Simulation summary

We ran r²SCAN on RuMoV [P4/nmm] and found that its ε_2 at 0.5 eV excluding the intraband (Drude) term is 53, its ε_2 at 0.75 eV excluding the intraband (Drude) term is 66, its ε_2 at 1 eV excluding the intraband (Drude) term is 72, its ε_2 at 1.25 eV excluding the intraband (Drude) term is 54, its ε_2 at 1.5 eV excluding the intraband (Drude) term is 64 and its ε_2 at 2 eV excluding the intraband (Drude) term is 41.
We ran r²SCAN on Sn4Ni2La3 [C2/m] and found that its ε_2 at 0.5 eV excluding the intraband (Drude) term is 39, its ε_2 at 0.75 eV excluding the intraband (Drude) term is 33, its ε_2 at 1 eV excluding the intraband (Drude) term is 28, its ε_2 at 1.25 eV excluding the intraband (Drude) term is 21, its ε_2 at 1.5 eV excluding the intraband (Drude) term is 16 and its ε_2 at 2 eV excluding the intraband (Drude) term is 14.